DFT results

Pt₂GeBi₃ [No. 4] / r²SCAN / bulk modulus K 98 GPa
ZrNi₂Si₂ [No. 139], (103)-oriented surface / PET-MAD / non-dissociative N₂ adsorption energy for structures optimised and evaluated with a machine-learning interatomic potential -0.54 eV
BiCd₂O₂(AsO₄) [No. 36] / r2SCAN+rVV10 / effective mass of electrons 0.76 m_0
La₂Al₂Sn [No. 63], (010)-oriented surface / r²SCAN / specific surface energy 0.58 J/m2
Ta₅Nb₂ [No. 139], (112)-oriented surface / r²SCAN / vacuum work function 4.34 eV
Sb4(TeO4)(PO4)3 [Cm] / HSE / calculated E_g^dir 2.20 eV
Tl₂ZrO₃ [No. 11], element: O / r2SCAN+rVV10 / O vacancy formation energy E_vac at the surface 4.57 eV
4H-SnS2 [P63mc], (0001) surface / band alignment in G0W0 (on r2SCAN's bands) / E_vac − E_VBM at the G0W0 level 7.60 eV / E_vac − E_CBM (G0W0, most stable face) 5.45 eV; vs measured: SnS2 (P-3m1): ionisation energy = 6.44 eV (single crystal, 300 K, slight surface contamination, possible band bending, XPS), electron affinity = 4.24 eV
Hf₂₀RhAg₃Sn₁₂ [No. 162] / r²SCAN / formation energy from the elements -0.40 eV/atom
Zr₂AlN [No. 194] / the RPA on the rivals' mixture (on r2SCAN's orbitals) / RPA energy relative to competing phases 34 meV/atom
Y₇Al₂₄VO₄₈ [No. 1] / r²SCAN / formation energy from the elements -3.39 eV/atom
ZnTi₁₅N₁₆ [No. 229] / r²SCAN / density 5.50 g/cm^3 / ΔE vs. competing phases 28 meV/atom / atomization energy per atom 6.45 eV/atom / DOS at the Fermi level 0.39 per eV per atom
Mg₃Se₂S [No. 9], point defect Cr_Mg / the study of a defect (r2SCAN+rVV10, against HSE06's band edges) / defect formation energy at mid-gap under the most favorable growth conditions 0.91 eV
PbBi₃S₆ [No. 36], (112)-oriented surface / r2SCAN+rVV10 (remark: perhaps lowered by a distortion) / specific surface energy 0.32 J/m2
Sc3Ga5O12 [Ia-3d], Pd on Sc's site / r2SCAN, against HSE06's band edges / defect donor level below the conduction band edge 3.73 eV / energy of the defect's acceptor level (E_VBM = 0) 2.22 eV / deepest defect energy level (above the VBM or below the CBM, whichever is closer) 2.22 eV
Cd16TcSi15N32 [P1] / r²SCAN / formation energy from the elements -0.65 eV/atom